Calculated properties

formula  space group  case  method  remark  result
LiC₂O₂  C2/m  N atom occupying an O lattice site (NO), site 4h at 0 0.26 0.5, in the growth that favours it most  r2SCAN with HSE06 band edges  -  defect formation energy at mid-gap 2.48 eV
alpha-CaF₂  -  complex formed by an O atom occupying a F lattice site and an O atom occupying a F lattice site (OF–OF)  hybrid DFT (HSE06)  -  double donor level (2+/1+) above E_v 2.31 eV; double donor level (2+/1+) below E_c 7.14 eV; donor level (1+/0) above E_v 4.32 eV; donor level (1+/0) below E_c 5.13 eV; transition level (0/2−) above E_v 5.33 eV; transition level (0/2−) below E_c 4.12 eV
HfSiO4  -  Au migration by the interstitial mechanism, zircon-type, charge -1  RPA+ on HSE06's orbitals  this method missed its lab check  migration energy along the [0 0 1] direction 0.42 eV
wurtzite GaN  -  interstitial W diffusion, +3 charge state, unpaired electrons: 1  RPA+ on HSE06's orbitals  this method missed its lab check  activation energy for migration in the (0 0 1) plane 1.45 eV
alpha-quartz SiO2  P3221  C on O's site next to N on O's site  hybrid DFT (HSE06)  C_O–N_O(+3) may not be converged; the host may rearrange around C_O–N_O(+3); shallow levels aren't counted  highest stable q 3 e
RuSbTe  P21  (010) surface, ending in Sb over Ru  DFT (r2SCAN)  -  electron work function 4.71 eV
D03 Ta₃W (110) surface  -  Ta₃W termination above Ta₃W  DFT (r2SCAN)  -  scalar surface stress ½ Tr f (positive if tensile) 3.4 N/m
ordered Ba₁.₅Ca₀.₅Si  Ibam  Ba-on-Ca antisite defect (BaCa), in the growth that favours it most  r2SCAN with HSE06 band edges  -  defect formation energy at mid-gap 0.38 eV